GGA-PBEsol predicts that BeCdSe₂ (Pmn2₁) has a Debye temperature from elastic wave velocities of 271.3 K.

PET-OMAD-S (machine-learned potential) predicts that CsRbNbI₆ (F4̄3m) has a Debye temperature from elastic wave velocities of 114.8 K.

GGA-PBEsol predicts that Pt₃In₂Sb (Cmcm) has a Debye temperature from elastic wave velocities of 214.1 K.

r²SCAN predicts that LaGa (Cmcm) has a Debye temperature from elastic wave velocities of 253.7 K.

SevenNet-0 (machine-learned potential) gives Ta3TiRu4 (Im-3m) a Debye temperature from elastic wave velocities of 174.6 K.

PET-OMat-S (machine-learned potential) predicts that Sn₂PbSi₃C₄Ge₂ (P1) has a Debye temperature from elastic wave velocities of 327.5 K.

GGA-PBEsol gives Sr₃Cu₄Al₂ (C2/m) a Debye temperature from elastic wave velocities of 269.9 K.

GGA-PBEsol gives SrMg6La5 (Immm) a Debye temperature from elastic wave velocities of 230.7 K.

PET-OMat-S (machine-learned potential) gives Ba₃RuPd₄Au₄ (P2) a Debye temperature from elastic wave velocities of 196.7 K.

GGA-PBEsol gives Y₂ZrCo₂ (Immm) a Debye temperature from elastic wave velocities of 289.3 K.

GGA-PBEsol predicts that Ca2ZnNSb (P21/m) has a Debye temperature from elastic wave velocities of 331.9 K.

PET-OMat-S (machine-learned potential) predicts that Hg₃Zn₃S₄Te₂ (Cm) has a Debye temperature from elastic wave velocities of 195.2 K.

PET-MAD-S 1.6 (machine-learned potential) predicts that Sn₄Hg₂Se₃Te₃ (Pm) has a Debye temperature from elastic wave velocities of 143.8 K.

r²SCAN predicts that CaHgBr2 (R-3m) has a Debye temperature from elastic wave velocities of 105.2 K.

GGA-PBEsol predicts that TaW₃Mo₄ (Immm) has a Debye temperature from elastic wave velocities of 398.0 K.

GGA-PBEsol gives Ti₃Pt₂NiGe₃ (Imm2) a Debye temperature from elastic wave velocities of 364.8 K.

GGA-PBEsol gives TiV2MoSi2 (Pm) a Debye temperature from elastic wave velocities of 424.7 K.

PET-OMAD-S (machine-learned potential) predicts that Cs₂SnPbSe₆ (P1) has a Debye temperature from elastic wave velocities of 121.4 K.

MACE-MPA-0 (machine-learned potential) gives CaAsP (Pm) a Debye temperature from elastic wave velocities of 306.3 K.

GGA-PBEsol gives BaPdNiZn (R3m) a Debye temperature from elastic wave velocities of 226.4 K.

GGA-PBEsol predicts that Ni₂Cu₁₃ (P1̄) has a Debye temperature from elastic wave velocities of 395.7 K.

MACE-MPA-0 (machine-learned potential) gives Co₂Pt₆Cu₅Ni₃ (C2) a Debye temperature from elastic wave velocities of 316.1 K.

GGA-PBEsol predicts that Ga₃Al₂PSb₄ (R3m) has a Debye temperature from elastic wave velocities of 280.1 K.

MACE-MPA-0 (machine-learned potential) predicts that Zr₂NiPt (Pmc2₁) has a Debye temperature from elastic wave velocities of 255.5 K.

r²SCAN predicts that Cu₃Nb₂O₈ (P1̄) (remark: not the ground state) has a Debye temperature from elastic wave velocities of 454.9 K.

GGA-PBEsol gives Hf₂Ni₃Cu₄ (C2/m) a Debye temperature from elastic wave velocities of 387.6 K.

PET-OMat-S (machine-learned potential) gives AgAu₅Cu (Imm2) a Debye temperature from elastic wave velocities of 133.2 K.

PET-OMat-S (machine-learned potential) predicts that V6CrOs5 (Immm) has a Debye temperature from elastic wave velocities of 419.0 K.

PET-OMat-S (machine-learned potential) predicts that Pt₃PdCo₂Si₆ (Pmm2) has a Debye temperature from elastic wave velocities of 361.6 K.

GGA-PBEsol gives LaPdGaAl₂ (Imm2) a Debye temperature from elastic wave velocities of 319.7 K.

r²SCAN predicts that NaB₆C (Amm2) has a Debye temperature from elastic wave velocities of 1376 K.

DFT-LDA predicts that ZnPb₃Se₄ (Pm3̄m) has a Debye temperature from elastic wave velocities of 223.0 K.